Computed values

The recoil ejection of Hf(OH) from the surface of amorphous HfO2 with 6.7 OH per nm² (kick along the outward normal to the group Hf(OH) as a whole, which has 6 Hf-O bonds to the surface and whose Hf lies 2.22 Å below the highest atom, 1.19 nm² cell at 0 K) was studied in r2SCAN+rVV10 on r2SCAN geometries (remark: not checked against measurements; a learned potential made the glass), where its frozen-atom removal energy (to take neutral Hf(OH) far away with every atom frozen) equals 20.50 eV.